DFT results

Na2LiVO4 [I-4]
functional: DFT-r2SCAN
density: 2.70 g/cm^3
cohesive energy of the solid: 4.87 eV per atom

Ag2ZnSnS3 [C2/c]
functional: r2SCAN+rVV10
density: 5.33 g/cm^3
E_hull (compound itself excluded from the hull): 81 meV/atom
cohesive energy of the solid: 3.38 eV per atom

TaW2Ge [C2/m]
functional: DFT-r2SCAN
density: 15.94 g/cm^3
E_hull (compound itself excluded from the hull): 89 meV/atom
cohesive energy of the solid: 7.02 eV per atom
density of states at the Fermi energy: 0.32 per eV per atom

Fe3In [Pm-3m]
functional: DFT-r2SCAN
density: 8.43 g/cm^3
E_hull (compound itself excluded from the hull): 143 meV/atom
cohesive energy of the solid: 3.96 eV per atom
density of states at the Fermi energy: 0.55 per eV per atom

Ni3MoO6 [R-3]
functional: r2SCAN+U
density: 5.73 g/cm^3
E_hull (compound itself excluded from the hull): 144 meV/atom

V14Mo31N48 [P-31m]
functional: DFT-r2SCAN
density: 8.05 g/cm^3
E_hull (compound itself excluded from the hull): 18 meV/atom
cohesive energy of the solid: 5.84 eV per atom
density of states at the Fermi energy: 0.23 per eV per atom

Rb4Al4Si19 [R3c]
functional: LAK
density: 2.75 g/cm^3
E_hull (compound itself excluded from the hull): -11 meV/atom

Li2NiN [P-3m1]
functional: DFT-r2SCAN
density: 3.38 g/cm^3
E_hull (compound itself excluded from the hull): -15 meV/atom
cohesive energy of the solid: 3.56 eV per atom
density of states at the Fermi energy: 0.18 per eV per atom